r²SCAN gives Sc at the Σ5 (001) twist GB in fcc Cu (areal solute density 1/0.64 nm⁻²) (remark: this method missed its lab check; may depend strongly on the coverage) a segregation energy at the most stable site, relative to a substitutional site in bulk Cu (negative = favorable segregation) of -0.70 eV.